According to ωB97X-D3(BJ), the gas-phase formation of Pt(SiH$_3$)(CH$_3$)(CO)$_2$ and SiH$_3$CH$_3$ from Pt(CH$_3$)$_2$(CO)$_2$ and Si$_2$H$_6$ by silylation has a Pt-Si distance (new bond in the first product) of 2.36 Å, a Pt-Si Mayer bond order (new bond in the first product) of 0.83, a Hirshfeld charge on the Pt in the first product of 0.19 e, a Si-C distance (new bond in the second product) of 1.87 Å, a Si-C Mayer bond order (new bond in the second product) of 1.10 and a Hirshfeld charge on the Si in the second product of 0.31 e.